Calculated properties

mullite-type Al4Bi2O9 by DFT (PBE) -> harmonic mean of the directional hole effective masses 2.169 m_e
BrCl2Cs3 [P-6m2] by r2SCAN meta-GGA (remark: doubtful) -> harmonic mean of the directional hole effective masses 4.485 m_e
AlAs3Ga4P2 [I-4m2] by AM05 -> harmonic mean of the directional hole effective masses 0.167 m_e
AlB2N3 [C2/m] by rev-vdW-DF2 (remark: doubtful) -> harmonic mean of the directional hole effective masses 1.029 m_e
STe2Zn3 [C222], biaxially strained by +2.4% in the (001) plane by DFT (PBEsol) -> harmonic mean of the directional hole effective masses 0.214 m_e, energy relative to the unstrained structure 5.813 meV per atom, ⟨σ_∥⟩ (tension positive) 1.658 GPa
sodium bismuth tetrafluoride [R-3m] by rev-vdW-DF2 (remark: doubtful) -> harmonic mean of the directional hole effective masses 3.601 m_e
Hf2O8SiZr [I-4m2], keeping the Hf2TiSiO8 lattice by RPBE -> harmonic mean of the directional hole effective masses 3.012 m_e
fluorite-type strontium dichloride by DFT (PBE) -> harmonic mean of the directional hole effective masses 1.114 m_e
W4Se7Te [Cm] by GFN1-xTB (tight binding) -> harmonic mean of the directional hole effective masses 1.108 m_e, Voigt–Reuss–Hill shear modulus 48.06 GPa, Young's modulus (Voigt–Reuss–Hill average) 114.4 GPa, Poisson's ratio (Hill) 0.190
hexagonal LiO [P63/mmc], +0.75% biaxial strain in the (0001) plane by DFT-LDA (remark: doubtful) -> harmonic mean of the directional hole effective masses 2.564 m_e
CuInO8W2 [P2], [001] axis strained uniaxially by -1% by DFT (PBEsol) (remark: doubtful) -> harmonic mean of the directional hole effective masses 2.935 m_e, longitudinal stress in uniaxial tension (+) or compression (−) -1.778 GPa
PSN [Amm2] by DFT (PBEsol) -> harmonic mean of the directional hole effective masses 0.573 m_e, Voigt–Reuss–Hill shear modulus 48.79 GPa, Young's modulus (Voigt–Reuss–Hill average) 127.3 GPa, Poisson's ratio (Hill) 0.304, longitudinal wave velocity of the polycrystalline aggregate 4.698 km s⁻¹
Cs2PbS3 [Cmcm] by RPBE (remark: doubtful) -> harmonic mean of the directional hole effective masses 0.813 m_e
orthorhombic tridymite (silicon(IV) oxide) [C222_1], [100] axis strained uniaxially by -0.5% by DFT (PBEsol) (remark: doubtful) -> harmonic mean of the directional hole effective masses 2.388 m_e
GeO8Si2Sn [Imm2], +1.5% [010] uniaxial strain, lateral dimensions fixed by r2SCAN meta-GGA -> harmonic mean of the directional hole effective masses 1.396 m_e, energy relative to the unstrained structure 2.747 meV per atom, longitudinal stress in uniaxial tension (+) or compression (−) 6.833 GPa
SiC [P-6m2] by LAK (remark: doubtful) -> harmonic mean of the directional hole effective masses 0.673 m_e; vs experiment: SiC (6H, P63mc): hole mass = 1 m_e (p-type, Hall measurements)